First-principles data

According to LAK on r2SCAN geometries, an O atom (bonded to 2 Ga and 1 Zn; 2.81 Å from the defect) at an O vacancy holding one H (charge +1; as H on metal; the missing O was bonded to 1 In and 2 Ga; nearest metals Ga at 1.7 Å, In at 2.2 Å, Ga at 2.5 Å, Zn at 3.0 Å and Ga at 3.5 Å) in amorphous InGaZnO$_4$ with a low mass density of 5.53 g cm⁻³ (remark: such values missed their lab check; a learned potential made the glass) has a ¹⁷O NMR quadrupolar coupling parameter C_Q of 4.45 MHz.